Computed values

When a neutral native lanthanum interstitial in La4InGe in P21/m, no. 11 (24 atoms per supercell) is calculated with DFT-r2SCAN, the largest host-atom relaxation distance is 1.011 Å. When TiNb3Mo4 in Pmmm, no. 47 is calculated with MS-PBEl, the density of states N(E) averaged over approximately EF ± 0.4 eV is 0.950 states/eV per atom. When Al substituting for V in α-V2O5 in Pmmn (1 in 8) is calculated with N12, the theoretical widest gap in the density of states around EF is 1.094 eV and the theoretical energy gap between occupied and unoccupied states is 1.094 eV. As measured, undoped V2O5 (Pmmn) has a band gap of 2.1 eV. We ran DFT-r2SCAN on Ca substituting for Pd in Pd in Fm-3m (1 in 27) and found that its density of states N(E) averaged over approximately EF ± 0.4 eV is 1.544 states/eV per atom. We ran HISS on LiTbSe2 in R-3m, no. 166 and found that its largest on-site spin moment is 6.001 Bohr magnetons. We ran DFT-HSE06 on a Cs4HgP2(11-20) slab in R-3m, no. 166 (film thickness 12.2 Å) and found that its theoretical Eg is 0.92 eV. We ran DFT-HSE06 on a neutral aluminum-on-tantalum antisite defect in Hf4Ta2Al3C3 in C2/c, no. 15 (24 atoms per supercell) and found that its density of states N(E) averaged over approximately EF ± 0.4 eV is 0.278 states/eV per atom. When V4AuSiB2 in Amm2 is calculated with DFT-HSE06, the density of states N(E) averaged over approximately EF ± 0.4 eV is 0.418 states/eV per atom.